Calculated properties

Compound  Symmetry  System  Functional  Calculated band gap [eV]
BaPt2CuGa4(10-10) surface  R-3m  3.7 Å thick  HSE  0.00